Simulation summary

1. a Ga vacancy near the interface of pseudomorphic Al0.25Ga0.75N on GaN(0001), 6.2 Å into the GaN from interface 1, the Ga face, (0001), of GaN against Al0.25Ga0.75N, at a site bonded to 4 N: HISS (remark: one site in one model; a metastable level in HSE06; a broken-symmetry spin state; the same calculation in HSE06 missed its lab check) +1/0 trap level above the GaN valence band edge 1.35 eV
2. Ga dangling bond (backed by three N) after Br addition, near the interface of SiO2 on the polar faces of GaN, 0.7 Å into the GaN from interface 1, the Ga face, (0001), of GaN against SiO2: DFT-HSE06 (remark: one site in one model; a metastable level; a lower structure may be missing; the passivant also bonds to other atoms; the passivant doesn't stay bonded at the defect; the defect moves or rebonds away from this site; a nearby site is lower; a lower state of another sort isn't counted; this method missed its lab check) +1/0 trap level above the GaN valence band edge 0.48 eV
3. a Ga vacancy near the interface of Al2SiO5 on GaN(0001), 4.1 Å into the GaN from interface 2, the N face, (000-1), of GaN against Al2SiO5, at a site bonded to 4 N: HISS (remark: one site in one model; the defect moves or rebonds away from this site; includes a wider rearrangement of the stack; not converged with the cell's size; an unsure charge correction; the same calculation in HSE06 missed its lab check) +4/+3 trap level above the GaN valence band edge 1.11 eV
4. N dangling bond + F, backed by two Si, near the interface of Si3N4 on polar GaN faces, 2.7 Å into the amorphous Si3N4 from interface 1, the Ga face, (0001), of GaN against Si3N4: TASK (remark: one site in one model; a lower structure may be missing; the passivant doesn't stay bonded at the defect; the defect moves or rebonds away from this site; the same calculation in HSE06 missed its lab check) -1/-2 trap level above the GaN valence band edge 1.48 eV
5. O-vacancy defect near the interface between Al2O3 and GaN(0001), 4.8 Å into the amorphous Al2O3 from interface 1, the Ga face, (0001), of GaN against Al2O3: DFT-r2SCAN (remark: one site in one model; a metastable level in HSE06; a lower state of another sort isn't counted; a lower structure may be missing; the same calculation in HSE06 missed its lab check) +2/+1 trap level above the GaN valence band edge 1.82 eV